Computed values

According to HSE06, an Al dangling bond (backed by three N) with added H near the interface of Si3N4 on the polar faces of Al0.25Ga0.75N (0.7 Å into the Al0.25Ga0.75N from interface 1, the metal face, (0001), of Al0.25Ga0.75N against Si3N4) (remark: one site in one model; shallow levels aren't counted; a lower structure may be missing; a form with H as a separate proton is probably lower) has an equilibrium defect charge state across the full band gap of Al0.25Ga0.75N of 0.00 e.